Simulation summary

LiAlO2 (No. 122); RPA@r2SCAN; enthalpy of formation -3.01 eV/atom; vs experimental value: LiAlO2 (phase not stated): formation enthalpy = -1188.7 kJ/mol (298 K)
HfZrTi2Si8 (Pm), +1.6% biaxial strain in the (100) plane, other dimensions held; PBEsol; density of states within about 0.4 eV of the Fermi energy 0.298 states/eV per atom; E(ε) − E(0) 7.326 meV/atom; avg. in-plane stress (+ = tension) 4.874 GPa
CSi5 (No. 155), +0.5% biaxial strain in the (0001) plane; N12; atomic volume 15.4 Å³/atom
TaFe2Al (No. 123); TPSS (remark: doubtful: it includes the strain energy of another functional's geometry); enthalpy of formation -0.37 eV/atom